DFT results

Compound; Space group; Method; Result
hexagonal TaB₂; -; r2SCAN; "mean ρ0 × λ over crystal directions 5.833 10⁻¹⁶ Ω m²; bulk resistivity × MFP, basal plane 5.904 10⁻¹⁶ Ω m²; c-axis resistivity–mean free path product 5.696 10⁻¹⁶ Ω m²; isotropic Poisson ratio (VRH) 0.230; polycrystalline longitudinal sound velocity 6.950 km/s; transverse sound velocity vt of the polycrystalline aggregate 4.117 km/s"
InAuPdSn; P3m1; PBEsol; "mean ρ0 × λ over crystal directions 9.469 10⁻¹⁶ Ω m²; bulk resistivity × MFP, basal plane 8.179 10⁻¹⁶ Ω m²; c-axis resistivity–mean free path product 13.84 10⁻¹⁶ Ω m²; isotropic Poisson ratio (VRH) 0.398"
AlPt₂Ta; P4/mmm; PBEsol; "mean ρ0 × λ over crystal directions 8.898 10⁻¹⁶ Ω m²; bulk resistivity × MFP, basal plane 8.224 10⁻¹⁶ Ω m²; c-axis resistivity–mean free path product 10.64 10⁻¹⁶ Ω m²; isotropic Poisson ratio (VRH) 0.368; polycrystalline longitudinal sound velocity 4.429 km/s; transverse sound velocity vt of the polycrystalline aggregate 2.026 km/s"
CuRuNb₂; I4/mmm; r2SCAN; "mean ρ0 × λ over crystal directions 8.269 10⁻¹⁶ Ω m²; bulk resistivity × MFP, basal plane 8.077 10⁻¹⁶ Ω m²; c-axis resistivity–mean free path product 8.681 10⁻¹⁶ Ω m²; isotropic Poisson ratio (VRH) 0.399"
WTaN; P3m1; r2SCAN; "mean ρ0 × λ over crystal directions 6.478 10⁻¹⁶ Ω m²; bulk resistivity × MFP, basal plane 7.035 10⁻¹⁶ Ω m²; c-axis resistivity–mean free path product 5.592 10⁻¹⁶ Ω m²; isotropic Poisson ratio (VRH) 0.421; polycrystalline longitudinal sound velocity 4.861 km/s; transverse sound velocity vt of the polycrystalline aggregate 1.796 km/s"
AlB2-type NbB2; P6/mmm; r2SCAN; "mean ρ0 × λ over crystal directions 6.013 10⁻¹⁶ Ω m²; bulk resistivity × MFP, basal plane 6.112 10⁻¹⁶ Ω m²; c-axis resistivity–mean free path product 5.825 10⁻¹⁶ Ω m²; isotropic Poisson ratio (VRH) 0.211; polycrystalline longitudinal sound velocity 9.182 km/s; transverse sound velocity vt of the polycrystalline aggregate 5.558 km/s"
GaCuTi₂; I4/mmm; PBEsol; "mean ρ0 × λ over crystal directions 7.741 10⁻¹⁶ Ω m²; bulk resistivity × MFP, basal plane 6.581 10⁻¹⁶ Ω m²; c-axis resistivity–mean free path product 11.96 10⁻¹⁶ Ω m²; isotropic Poisson ratio (VRH) 0.360; polycrystalline longitudinal sound velocity 5.425 km/s; transverse sound velocity vt of the polycrystalline aggregate 2.540 km/s"
TiTaRhAl; P4mm; PBEsol; "mean ρ0 × λ over crystal directions 14.74 10⁻¹⁶ Ω m²; bulk resistivity × MFP, basal plane 12.37 10⁻¹⁶ Ω m²; isotropic Poisson ratio (VRH) 0.281; polycrystalline longitudinal sound velocity 5.441 km/s; transverse sound velocity vt of the polycrystalline aggregate 3.002 km/s; Debye temperature (elastic) 399.2 K"
AlIr₂W; P4/mmm; PBEsol; "mean ρ0 × λ over crystal directions 13.58 10⁻¹⁶ Ω m²; bulk resistivity × MFP, basal plane 13.40 10⁻¹⁶ Ω m²; c-axis resistivity–mean free path product 13.96 10⁻¹⁶ Ω m²; isotropic Poisson ratio (VRH) 0.254; polycrystalline longitudinal sound velocity 5.489 km/s; transverse sound velocity vt of the polycrystalline aggregate 3.153 km/s"
TaZrSi₂; R-3m; r2SCAN; "mean ρ0 × λ over crystal directions 13.49 10⁻¹⁶ Ω m²; bulk resistivity × MFP, basal plane 13.50 10⁻¹⁶ Ω m²; c-axis resistivity–mean free path product 13.46 10⁻¹⁶ Ω m²; isotropic Poisson ratio (VRH) 0.301; polycrystalline longitudinal sound velocity 5.466 km/s; transverse sound velocity vt of the polycrystalline aggregate 2.915 km/s"
TiNbN2; P-6m2; r2SCAN; "mean ρ0 × λ over crystal directions 12.87 10⁻¹⁶ Ω m²; bulk resistivity × MFP, basal plane 10.41 10⁻¹⁶ Ω m²; c-axis resistivity–mean free path product 24.38 10⁻¹⁶ Ω m²; isotropic Poisson ratio (VRH) 0.247; polycrystalline longitudinal sound velocity 8.924 km/s; transverse sound velocity vt of the polycrystalline aggregate 5.175 km/s"
TaNbRu2; P4/mmm; PBEsol; "mean ρ0 × λ over crystal directions 7.552 10⁻¹⁶ Ω m²; bulk resistivity × MFP, basal plane 7.789 10⁻¹⁶ Ω m²; c-axis resistivity–mean free path product 7.118 10⁻¹⁶ Ω m²; isotropic Poisson ratio (VRH) 0.345; polycrystalline longitudinal sound velocity 5.418 km/s; transverse sound velocity vt of the polycrystalline aggregate 2.638 km/s"
VWC₂; R3m; PBEsol; "mean ρ0 × λ over crystal directions 8.833 10⁻¹⁶ Ω m²; bulk resistivity × MFP, basal plane 8.718 10⁻¹⁶ Ω m²; c-axis resistivity–mean free path product 9.073 10⁻¹⁶ Ω m²; isotropic Poisson ratio (VRH) 0.393; polycrystalline longitudinal sound velocity 5.907 km/s; transverse sound velocity vt of the polycrystalline aggregate 2.483 km/s"
AuCuSn2; P-3m1; r2SCAN; "mean ρ0 × λ over crystal directions 9.939 10⁻¹⁶ Ω m²; bulk resistivity × MFP, basal plane 9.185 10⁻¹⁶ Ω m²; c-axis resistivity–mean free path product 11.89 10⁻¹⁶ Ω m²; isotropic Poisson ratio (VRH) 0.340; polycrystalline longitudinal sound velocity 3.635 km/s; transverse sound velocity vt of the polycrystalline aggregate 1.791 km/s"
HfRuN; P3m1; PBEsol; "mean ρ0 × λ over crystal directions 9.443 10⁻¹⁶ Ω m²; bulk resistivity × MFP, basal plane 12.64 10⁻¹⁶ Ω m²; c-axis resistivity–mean free path product 6.269 10⁻¹⁶ Ω m²; isotropic Poisson ratio (VRH) 0.362; polycrystalline longitudinal sound velocity 5.012 km/s; transverse sound velocity vt of the polycrystalline aggregate 2.331 km/s"
Hf₂CO; R-3m; PBEsol; "mean ρ0 × λ over crystal directions 12.21 10⁻¹⁶ Ω m²; bulk resistivity × MFP, basal plane 9.482 10⁻¹⁶ Ω m²; c-axis resistivity–mean free path product 28.70 10⁻¹⁶ Ω m²; isotropic Poisson ratio (VRH) 0.269; polycrystalline longitudinal sound velocity 5.398 km/s; transverse sound velocity vt of the polycrystalline aggregate 3.032 km/s"